Simulation summary

With rev-vdW-DF2, we obtain for the band of the bend of SiH bonded to two Si and Sn (the lower in wavenumber of 2 such; one mode per cell) at the reacting site after the step SiH4(g) → SiH3* + H* (at the two atoms of one dimer (bare Si and bare Sn)) on clean, 2×1-reconstructed (001) face of silicon (2.4 nm² cell) (remark: not checked against measurements; the product may have lower forms) an IIR per cell (E ⊥ surface) of 0.5 km/mol. Calculations on the band of the Si-O stretch of OH bonded to Si (mixed with the bend of OH bonded to Si; motion of the slab's own bonds; 3 modes per cell) at the reacting site before the step O-H* + SiPh(OMe)3 → O-SiPh(OMe)2* + MeOH on α-cristobalite SiO2(101) with 4.9 single silanols per nm² (1.6 nm² cell) with PBEsol (remark: not checked against measurements) yield an IIR per cell (E ⊥ surface) of 220 km/mol. Calculations on the band of the antisymmetric deformation of CH3 bonded to N (mixed with the umbrella of CH3 bonded to N; the higher in wavenumber of 2 such; 2 modes per cell) at the reacting site after the step SiMe3(NMe2) → SiMe3* + NMe2* on HfO2(-111) (monoclinic, clean surface) (1.3 nm² cell) with PBEsol (remark: not checked against measurements; the product may have lower forms) yield an IIR per cell (E ⊥ surface) of 4.9 km/mol. Calculations on the band of the rock of NH2 bonded to Si (3 modes per cell) at the reacting site before the step N-H* + Hf(OMe)4 → N-Hf(OMe)3* + MeOH on β-Si3N4(0001) with NH2 and NH coverages of 6.0 and 6.0 nm⁻² (1.5 nm² cell) with PBEsol (remark: not checked against measurements; less sure, as it couples to atoms that were held) yield an IIR per cell (E ⊥ surface) of 4.3 km/mol. With rev-vdW-DF2, we obtain for the band of the rock of CH3 bonded to Si (the 3rd highest in wavenumber of 3 such; one mode per cell) at the reacting site after the step Si-H* + SiMe3(NMe2) → Si-SiMe3* + HNMe2 on H/4H-SiC(0001) (1 ML, Si on-top sites) (1.0 nm² cell) (remark: not checked against measurements; the product may have lower forms) an IIR per cell (E ⊥ surface) of 0.1 km/mol. With PBEsol, we obtain for the band of the bend of NH bonded to Al and N (one mode per cell) at the reacting site after the step N2H4(g) → N2H3* + H* (at two bonded surface atoms (bare Al and bare N)) on clean AlN(10-10) (1.2 nm² cell) (remark: not checked against measurements; the product may have lower forms; rough, from few k-points) an in-plane IR intensity per cell (x + y) of 19 km/mol. With r2SCAN+rVV10, we obtain for the band of the O-H stretch of weakly hydrogen-bonded OH bonded to two Al (the lower in wavenumber of 2 such; one mode per cell) at the reacting site after the step O-H* + SiMe2(NMe2)2 → O-SiMe2(NMe2)* + HNMe2 on hydroxylated α-Al2O3(0001), with 15.3 bridging OH per nm² (1.4 nm² cell) (remark: not checked against measurements; the product may have lower forms) an IIR per cell (E ⊥ surface) of 26 km/mol. With PBEsol, we obtain for the band of the bend of GeH bonded to three Ge (6 modes per cell) at the reacting site after the step Si2H6(g) → Si2H5* + H* (at two bonded surface atoms (bare Ge and bare Ge)) on otherwise H-saturated Ge(110) surface (1.4 nm² cell) (remark: not checked against measurements; the product may have lower forms) an IIR per cell (E ⊥ surface) of 2.5 km/mol.